NiRuSrSi$_2$(100) surface [No. 119], thickness t = 8.0 Å; PBEsol; surface energy γ: 1.6 J m-2
ordered CdS$_{0.75}$Te$_{0.25}$ [No. 8]; PBEsol; average volume per atom: 27 Å^3/atom